DFT results

| Compound | Space group | System | Method | Remark | Result | expt. |
|---|---|---|---|---|---|---|
| SiC (silicon carbide) | P3m1 | (11-20) surface plane, 6.2-Å-thick slab | optB88-vdW | - | work function 5.11 eV | SiC (phase not stated): work function = 3.5 eV (apparent (Richardson) work function, thermionic emission) |
| In3Al3P3SbAs2 | Pm | - | HSEsol | doubtful: it includes the strain energy of another functional's geometry | energy of mixing from InAlPAs and InAlPSb in the Pmm2 structure 6.419 meV/atom | - |
| ordered Ge0.75Si0.25 | P3m1 | neutral vacancy on the Ge sublattice (site 4 of 9), periodic cell with 36 atoms | GGA-PBEsol | doubtful: the moment doesn't fit the electron count, so bands are partly filled on this k-mesh | net spin moment of the cell 0.545 μB; largest spin moment on one atom 0.125 μB | - |
| InGaO3 | R3c | neutral Ga-on-In antisite, 40-atom cell | r²SCAN | - | mean outward shift of the defect site's first shell of neighbours -0.117 Å; largest shift of a host atom 0.163 Å | - |
| L10 NiCu | - | - | LDA | doubtful | density of states within about 0.2 eV of the Fermi level 1.223 states/eV per atom | - |
| ZrPt3Si4 | Pm | neutral Zr vacancy, 32-atom cell, from the pure elements | LDA | doubtful: it includes the strain energy of another functional's geometry | formation energy 2.46 eV | - |
| MgSnAs2 | R3m | (11-20) surface, 4.3 Å film | GGA-PBE | - | surface energy 0.39 J/m2 | - |
| Al3InPAs3 | Amm2 | neutral As-on-In antisite, 32-atom cell, from the pure elements | GGA-PBEsol | - | formation energy 1.73 eV | - |
| B1 yttrium nitride | - | (001) surface plane, 4.9-Å-thick slab | GGA-PBE | - | ionization potential 2.92 eV | - |
| Mg3ZnS4 | Pm-3m | - | SevenNet-l3i5 (machine-learned potential) | - | volume 17.7 Å³/atom | - |
| Ge5Si | P-3m1 | neutral Si vacancy, 36-atom cell, Ge-rich | GGA-PBEsol | - | formation energy 2.46 eV | - |
| In3P2As | Cm | neutral As-on-P antisite, periodic cell with 30 atoms | GGA-PBE | - | mean outward shift of the defect site's first shell of neighbours 0.066 Å; largest shift of a host atom 0.069 Å | - |
| MgZnGe2O4 | Pm | - | MS2 | doubtful: it includes the strain energy of another functional's geometry | formation energy -1.41 eV/atom | - |
| pyrargyrite (silver thioantimonite) | R3c | Sn incorporated on the Sb sublattice, 1 out of 6 | PET-OMat-S (machine-learned potential) | - | substitution energy 0.01 eV | - |
| W3Mo2Si10 | C2/m | neutral Mo vacancy, 30-atom cell | SCAN | doubtful: the average over energy may be far from the value at the Fermi level itself, and can even change the other way | density of states within about 0.4 eV of the Fermi level 0.135 states/eV per atom | - |
| ordered Cd0.75Zn0.25S | P3m1 | Sb incorporated on the Zn sublattice, 1 in every 4, with -2.4% equibiaxial strain parallel to (0001) in the ordered crystal's frame | LDA | doubtful | net spin moment of the cell 0.221 μB; largest spin moment on one atom 0.060 μB | - |
| PdNi | R-3m | (11-20) surface plane, 9.3-Å-thick slab | GGA-PBEsol | - | surface energy 2.05 J/m2 | - |
| Ba2SeS3 | P1 | - | PET-MAD-S 1.6 (machine-learned potential) | - | volume 30.8 Å³/atom | - |
| GeSb2Se4 | R3m | 2D slab, 1L nanosheet | revTPSS | doubtful | ionization potential 4.84 eV | - |
| ordered Sn0.125Ge0.875 | Pmm2 | neutral Sn-on-Ge antisite (site 1 of 7), supercell of 32 atoms, under tin-rich conditions | GGA-PBE | - | formation energy 0.26 eV | - |
| tetragonal SiS2 | I-42d | neutral Si vacancy, 24-atom cell | GGA-PBE | - | mean outward shift of the defect site's first shell of neighbours -0.530 Å; largest shift of a host atom 0.856 Å | - |
| Na4AuCuP2 | C2/m | neutral P vacancy, 32-atom cell, from the pure elements | PET-OMat-S (machine-learned potential) | - | formation energy 2.17 eV | - |
| WMoN2 | P3m1 | - | GGA-PBE | - | density of states within about 0.4 eV of the Fermi level 0.691 states/eV per atom | - |
| rock-salt sodium bromide | - | - | PET-MAD-S 1.6 (machine-learned potential) | - | bulk modulus 22 GPa | bulk modulus = 19.5 GPa (ultrasonic) |
| LaYC2I2 | Cm | sheet, 1 layer | optB88-vdW | - | cleavage energy 0.27 J/m2 | - |
| C | Fd-3m | (110) surface, 16.4 Å film, hydrogen-capped | GGA-PBE | - | distance between the film's outermost nuclei other than H 15.11 Å; shortest distance between two atoms other than H 1.524 Å | - |
| ordered PtSe0.25S1.75 | P3m1 | 2D slab, 1L nanosheet | r²SCAN+D3(BJ) | - | cleavage energy 0.42 J/m2 | - |
| ordered Cd0.5Hg0.5ZnPBr0.5Cl0.5 | Cm | - | r²SCAN | - | electron effective mass 0.21 m_e | - |
| Al4Sb2AsBi | I-42m | - | GGA-PBE | - | hole mass (harmonic mean over directions) 0.119 m_e; energy of mixing from Al4Sb3Bi and Al4As3Bi in the P-4m2 structure 10.38 meV/atom | - |
| Pd (palladium) | Fm-3m | - | PW91 | - | density of states within about 0.2 eV of the Fermi level 2.115 states/eV per atom; mean Fermi velocity 2.939 10⁵ m/s | - |
| ordered W0.75Mo0.25S1.25Se0.75 | P3m1 | neutral Cu interstitial defect, 36-atom supercell, elemental reference states | MACE-MPA-0+D3(BJ) (machine-learned potential) | - | formation energy 0.59 eV | - |
| ordered PdGe0.5Si0.5 | Pmn21 | (100) surface plane, 3.5-Å-thick slab | GGA-PBEsol | - | density of states within about 0.2 eV of the Fermi level 0.511 states/eV per atom | - |